DFT results

When the reaction Zn-O + HF → Zn-F + H-O of one molecule with one Zn-O bond in InGaZnO₄ (amorphous) (at one 2.08 Å bond picked as typical, with the attacked Zn bonded to 5 O, and the leaving O to 3 Zn and 1 In at angles of 86°, 110° and 116° to the bond, in the product) is calculated with r2SCAN+rVV10 (remark: a learned potential made the glass; other bonds change too; the molecule falls apart with no barrier), the Bader charge on the attacked Zn atom is 1.30 e, the AIM charge on the departing oxygen atom is -1.28 e, the net Bader charge on the reacting molecule's F is -0.80 e and the q_Bader(transferred H) is 0.62 e.
We ran r2SCAN+rVV10 on the reaction Zn-O + H2O → Zn-OH + H-O of one molecule with one Zn-O bond in Zn₂SiO₄ (amorphous) (at one 1.96 Å bond picked as typical, with the attacked Zn bonded to 4 O, and the leaving O to 1 Si and 2 Zn at angles of 113° and 121° to the bond, with the molecule beside it, before it reacts) (remark: a learned potential made the glass; other bonds change too) and found that its Bader charge on the attacked Zn atom is 1.38 e, its AIM charge on the departing oxygen atom is -1.47 e, its net Bader charge on the reacting molecule's O is -1.32 e and its q_Bader(transferred H) is 0.66 e.